Computed values

| formula | space group | method | result |
|---|---|---|---|
| orthorhombic SrCaFe$_2$O$_5$ | Pna2$_1$, orthorhombic | r2SCAN+U | calculated E$_g$ (direct) 2.32 eV |
| Cr2RhN | P-6m2 | r2SCAN meta-GGA | single-crystal elastic constant C11 372 GPa; single-crystal elastic constant C12 96.2 GPa; single-crystal elastic constant C13 120 GPa; single-crystal elastic constant C33 467 GPa; single-crystal elastic constant C44 104 GPa |